DFT results

PBEsol+D3(BJ) run on CdGeAs2 in Aem2 finished: calculated ε(lowest unoccupied) − ε(highest occupied) = 0.000 eV